First-principles data

LDA gives B3 Ta1 (C2/m, no. 12) a density of states within about 0.2 eV of the Fermi level of 0.169 states/eV per atom.